Computed values

With PBEsol ΔSCF on r²SCAN geometries, we obtain for a fluorine interstitial defect (Fᵢ) in baddeleyite-type hafnia (charge -1, atom: Hf with 7 O at 2.05 to 2.29 Å and 1 F at 2.14 Å, 2.1 Å from the defect) (remark: such values missed their lab check, which had only other elements; the frozen core may make Hf's shifts 10 to 20% too large) a core-level Hf 4f binding-energy shift (relative to the perfect crystal) of -0.18 eV.